DFT results

Within r2SCAN+rVV10, RbEuCl₃ [Pm3̄m] is found to have a density of 3.32 g/cm3, an energy relative to competing phases of 95 meV atom⁻¹ and a cohesive energy of 3.97 eV atom⁻¹.

Within r2SCAN+rVV10, from the Fermi surface, InNb₆S₈ [P3̄] is found to have a ⟨ħω_p⟩ of 2.60 eV.

CdSiAs₂ [Pna2₁] was studied in DD-RSH-CAM with spin-orbit coupling, where its computed band gap equals 1.68 eV. Experiment gives CdSiAs2 (chalcopyrite, I-42d) a band gap of 1.55 eV.

Be₂ThSe₄ [Cccm] (temperature: 300, grain: 50) was studied in Boltzmann equation in PET-MAD, on a structure that the potential relaxed and DFT didn't, where its wave-like tunneling fraction of κ_L at 300 K from the Boltzmann transport equation with a machine learning potential equals 3 %, its fractional four-phonon scattering rate Γ_4/Γ_tot of heat-carrying phonons at 300 K from the Boltzmann transport equation (BTE) using an ML interatomic potential equals 3 %, its phonon mean-free-path at a normalised accumulated thermal conductivity of 0.5 at 300 K (Peierls–Boltzmann equation, ML interatomic potential) equals 40.4 nm and its mean phonon thermal conductivity κ_ph at 300 K and 50 nm grain size from the Boltzmann transport equation with a machine-learned interatomic potential equals 2.41 W/m·K.

Within r2SCAN meta-GGA, MnFeCoGe [F-43m] is found to have a density of 8.82 g/cm3, a cohesive energy of 4.20 eV atom⁻¹ and a total DOS at the Fermi energy of 0.481 per eV per atom.

Within r2SCAN+rVV10, CaBeC [Pnma] is found to have a volume per atom of 13.7 Å³ per atom.

CsAs₄O₆Br [P6/mmm] was studied in r2SCAN+rVV10, where its volume per atom equals 19.0 Å³ per atom.

Within HSE06 hybrid DFT, ZnIn₂SeS₂ [P3m1] is found to have a computed band gap of 0.80 eV.

BaAu₂O₄ [I4₁/a] was studied in r2SCAN+rVV10, where its density equals 9.35 g/cm3, its energy relative to competing phases equals -221 meV atom⁻¹ and its cohesive energy equals 4.29 eV atom⁻¹.

K6HCl3 [P3m1] was studied in r2SCAN, for the best-conducting or the mean polarisation, where its ħω at interband Im ε = 1 (best-conducting or mean polarization) equals 4.98 eV and its lowest plasmon energy for the electric field along the most conductive direction or averaged over directions equals 1.74 eV.

brizziite (NaSbO₃) was studied in r2SCAN meta-GGA, where its highest hole effective mass in any crystal direction equals 11.94 m0, its energy separation to the next band at the valence band maximum equals 0.14 eV, its smallest direct gap between the first and second conduction bands near the band edge equals 3.19 eV and its closest approach in energy of the top valence band to the next lower band around the VBM equals 0.00 eV.

Within DFT (PBE), Li2Ba3CuAs3 [P-6m2] is found to have a m_e* of 0.13 m0.